- diamond cubic Si in Fd-3m, Se on Si's site next to interstitial O, charge +2, Cs symmetry, local vibrational mode: the 2nd highest of 2, mostly of atoms other than the defect's O: PBEsol at r2SCAN's lattice harmonic wavenumber for a supercell of 64 lattice sites with single-k-point sampling 625 cm⁻¹
- bare (100) face of TiN, reaction [C5H7O2]* + Mo(C6H6)2 → [C5H7O2]Mo(C6H6)* + C6H6 at a full inhibitor layer of acetylacetone (enol) (bound by Hacac → C5H7O2* + ½ H2; 3.4 per nm²), less one molecule per cell,, supercell area of 1.78 nm²: rev-vdW-DF2//r2SCAN+rVV10 (remark: not checked against measurements; a structure isn't fully relaxed; the top may be a constrained point on the way into the layer) transition-state energy referenced to the reactants at infinite separation 1.36 eV